gaseous Ta(OMe), name: methoxotantalum / ωB97M-V//ωB97X-D3(BJ) / E(anion//anion) − E(anion//neutral): -0.23 eV
single N-for-Ir substitution in the uppermost atomic plane of Ir(111), N relaxes off the site / rev-vdW-DF2 (remark: metastable, as the impurity lies lower away from the site) / vertical offset of N above the highest atoms of the clean substrate: 1.20 Å / distance of N from the ideal lattice position: 2.22 Å / distance between N and the closest Ir atom: 1.85 Å / Bader effective charge of N: -0.59 e / maximum host-atom displacement: 0.13 Å
the gas-phase dissociation ReOBr → ReO + Br / CCSD(T)//ωB97X-D3(BJ) (remark: not checked against measurements; some of this molecule's thresholds have a large triples correction; a ground state's spin is unsure; lacks the spin-orbit correction) / energy required to break the bond at T = 0 K: 4.00 eV
wurtzite Al0.67Sc0.33N with Ca on 8.33% of the cation sites and O on 8.33% of the anion sites, stress-free, one quasi-random Al28Sc16Ca4N44O4 cell / r2SCAN+rVV10 / effective coordination of N atoms: 3.7 / mean bond length at N sites: 1.960 Å / effective coordination of O atoms: 3.2 / mean bond length at O sites: 1.973 Å
O-vacancy defect near the interface of an amorphous Al$_{2}$O$_{3}$ film on amorphous InGaZnO$_{4}$, 3.8 Å into the amorphous InGaZnO4 from interface 1, at a site bonded to 3 Ga / r2SCAN meta-GGA (remark: one site in one model; one charge is only metastable; the glass itself may hold the carrier; a nearby site is lower; a lower state of another sort isn't counted; not converged with the cell's size; a lower structure may be missing; the same calculation in HSE06 missed its lab check) / E$_{t}$ − E$_{v}$ (+2/0), a-InGaZnO$_{4}$: 1.99 eV
the gas-phase dissociation PbOF2 → PbF2 + O / B2GP-PLYP-D3(BJ)//ωB97X-D3(BJ) (remark: not checked against measurements) / energy required to break the bond at T = 0 K: 0.40 eV
isolated neutral Ti–W atom pair, lowest electronic state found, relative to the separate atoms / scalar-relativistic MP2 (remark: not checked against measurements; lacks spin-orbit coupling, which matters here; less sure, as one determinant describes the pair poorly) / interatomic potential energy U(r) at r = 1.8 Å: -3.174 eV / interatomic potential energy U(r) at r = 2 Å: -0.483 eV
sapphire (alumina), Al self-interstitial, charge 0, spin 1/2, about C3 symmetry, nucleus: O with 3 Al at 1.75 to 1.80 Å, 2.94 Å from the atom with the most spin, mean of 3 alike / r2SCAN on HSE06 geometries (remark: the state is in doubt; in a test radical the isotropic part was over 25% off the all-electron value) / isotropic ¹⁷O hyperfine constant A$_{iso}$: -44.3 MHz / ¹⁷O dipolar hyperfine coupling T (A∥ = a$_{iso}$ + 2T): -7.20 MHz